Simulation summary

crystal	symmetry	functional	result
Cu$_2$Mg$_5$NiO$_8$	P4/mmm	r2SCAN+U	bulk elastic modulus 181 GPa
α-BeO	-	DFT (r2SCAN)	magnetization M 0.00 μB/atom
Ra2MgMoO6	Fm-3m	DFT (r2SCAN)	cell volume per atom 13.9 Å^3/atom
La$_2$OTe$_2$	Ibam	r2SCAN, Reuss's bound at 300 K	r2SCAN Reuss-averaged bulk modulus at 300 K 55.8 GPa